Simulation summary

DFT-r2SCAN run on HfVW in Imma, #74, face: (0 0 1), rich: Hf finished: E_surf of the energetically preferred (001) termination in the Hf-rich limit = 2.50 J/m², Φ of the (001) surface (lowest-energy termination, Hf-rich limit) = 3.48 eV